At the DFT-r2SCAN level, Zn replacing Si near the amorphous SiO2/amorphous InGaZnO4 interface (structural model 2) (within a-SiO2, 5.7 Å beyond interface 2, first shell of 4 O) (remark: one site in one model; the same calculation in HSE06 missed its lab check) shows a (-1/-2) charge transition level above the VBM of amorphous InGaZnO4 of 1.51 eV.